Compound, Space group, Case, Theory, Remark, Result
Ba₂SbNbO₆, #123, -, r2SCAN+rVV10, doubtful, density of states within about 0.2 eV of the Fermi level 0.154 states/eV per atom
NbSb₂O₆, #61, with the lattice vectors of NbBi₂O₆, DFT-PBEsol, -, calculated band gap 0.00 eV
ScNbNi₂, #6, -, MACE-MPA-0 (machine-learned potential), -, volume 15.4 Å³/atom
Hf₄CrCN₄, #160, -, DFT-r2SCAN, doubtful: it includes the strain energy of another functional's geometry, formation energy -1.59 eV/atom